Computed values

According to rev-vdW-DF2, atomic Si adsorbed on Al/Cu-terminated η2-CuAl(001) (axes b < c < a) (remark: this method missed its lab check) has a formation energy (against SiH4(g) and H2(g)) of -0.44 eV.

According to rev-vdW-DF2, CCCH2CHC(O)O on Ir(100) (remark: this method missed its lab check) has a formation energy (against CH4(g), H2O(g) and H2(g)) of 5.10 eV.

At the r2SCAN+rVV10//rev-vdW-DF2 level, Al(CH3)2ClI on the θ-CuAl2(101) surface terminated by Al and Cu (remark: the same calculation in rev-vdW-DF2 missed its lab check) shows a formation energy (against Al(s), CH4(g), HCl(g), HI(g) and H2(g)) of -2.55 eV.